Simulation summary

At the r²SCAN+U level, NiF3 (R-3) (at 600 K) shows a frequency below which heat is carried (50%) of 74 cm-1 and a frequency below which heat is carried (90%) of 136 cm-1.
According to r²SCAN+rVV10, NaGdCl<sub>4</sub> (P-1) (absolute temperature 300 K) has a frequency below which heat is carried (50%) of 34 cm-1 and a frequency below which heat is carried (90%) of 155 cm-1.